{"formula": "(101)-oriented alpha-cristobalite SiO2 with 4.9 Q3 Si-OH surface sites per nm²", "case": "band of the symmetric C-H stretch of CH3 bonded to N (one mode per cell) at the reacting site after the step O-HfCl3* + MeNH2 → O-HfCl2(NHMe)* + HCl (earlier: HfCl4 binds at O-H and loses Cl as HCl), lateral cell size 1.6 nm²", "xc": "r²SCAN+rVV10", "remark": "such values missed their lab check in r2SCAN+rVV10; the product may have lower forms", "harm. freq. [cm⁻¹]": 3003, "Morse-corrected vibrational frequency [cm⁻¹]": 2875, "harmonic band position after H → D exchange [cm⁻¹]": 2157}